{"formula": "wurtzite BP (11-20)", "case": "t_film = 7.9 Å", "xc": "HSEsol", "electron affinity [eV]": 4.3}
{"formula": "α-N4Si3", "case": "substitutional Ce on the Si site (Ce_{Si}) (site 1 of 2), 1 in every 12 substituted", "xc": "GGA-PBEsol", "lattice constant a [Å]": 7.925, "lattice constant c [Å]": 5.703, "mean distance from the doped site to its 4 nearest neighbours [Å]": 2.162, "change in volume per atom [%]": 4.901}
{"formula": "Cd2GaTaP4", "sg": "Pmm2", "case": "neutral Cd vacancy, 32-atom cell", "xc": "GGA-PBEsol", "mean outward shift of the defect site's first shell of neighbours [Å]": -0.310, "largest shift of a host atom [Å]": 1.191}
{"formula": "MgCdZn3Se5", "sg": "Imm2", "case": "(100) surface, 6.1 Å film", "xc": "BLYP", "ionization energy [eV]": 5.3}